1. La₃V₂N₆ in No. 139, (101) surface plane, 3.8 Å film: HSE06 (remark: doubtful: it includes the strain energy of another functional's geometry) surface energy per unit area 1.2 J/m²
2. Ru₂CoNiAl₄ in No. 139, (100) surface plane, 6.2 Å film: HISS (remark: doubtful: it includes the strain energy of another functional's geometry) surface energy per unit area 2.4 J/m²
3. VTaNbC₃ in No. 107, (110) surface plane, 6.5 Å film: PBEsol surface energy per unit area 1.7 J/m²
4. Ir₂Pd₃ in No. 166, (101̄1) surface plane, 7.1 Å film: SevenNet-l3i5 (machine-learned potential) surface energy per unit area 1.4 J/m²
5. orthorhombic magnesium tin nitride, (100) surface plane, 8.9 Å film: MS1 (remark: doubtful: it includes the strain energy of another functional's geometry) surface energy per unit area 1.7 J/m²
6. ordered InP₀.₇₅As₀.₂₅ in No. 160, (112̄0) surface plane, 4.2 Å film: MACE-MPA-0+D3(BJ) (machine-learned potential) surface energy per unit area 0.7 J/m²
7. sodium copper trifluoride (NaCuF₃) in No. 62, (100) surface plane, 8.3 Å film: LDA (remark: doubtful: it includes the strain energy of another functional's geometry) surface energy per unit area 0.5 J/m²
8. PdNi2Ge2 in Pm, (010) surface, 5.5 Å film: HSE06 (remark: doubtful: it includes the strain energy of another functional's geometry) surface energy per unit area 1.5 J/m²
9. sodium perrhenate (NaReO₄) in No. 88, (101) surface plane, 9.8 Å film: SCAN (remark: doubtful: it includes the strain energy of another functional's geometry) surface energy per unit area 0.2 J/m²
10. InSn₃Se₄ in No. 123, (110) surface plane, 8.9 Å film: PET-OMat-S (machine-learned potential) surface energy per unit area 0.2 J/m²
11. Pb₃CdS₄ in No. 44, (100) surface plane, 4.1 Å film: PET-MAD-S 1.6 (machine-learned potential) surface energy per unit area 0.2 J/m²
12. Ag₄Cu in No. 15, (001) surface plane, 6.9 Å film: MEAM (force field) surface energy per unit area 0.8 J/m²
13. CoPt₂Ni₃ in No. 164, (101̄0) surface plane, 4.6 Å film: r²SCAN+rVV10 (remark: doubtful: it includes the strain energy of another functional's geometry) surface energy per unit area 2.4 J/m²
14. SrLaAgSe3 in P21/m, (010) surface, 8.5 Å film: mBEEF (remark: doubtful: it includes the strain energy of another functional's geometry) surface energy per unit area 0.6 J/m²
15. Zr3Cr2N5 in C2/m, (100) surface, 4.4 Å film: PET-OMat-S (machine-learned potential) surface energy per unit area 1.7 J/m²
16. TiS in P63/mmc, (11-20) surface, 4.8 Å film: MACE-MPA-0 (machine-learned potential) surface energy per unit area 1.1 J/m²